Formula & Symmetry & Theory & Remark & Total magnetic moment per atom [μB per atom] \\
\hline
Co2NiAg & I4/mmm & PBEsol & - & 1.0 \\
MnSe & Fm$\bar{3}$m & PBE & not the ground state & 2.3 \\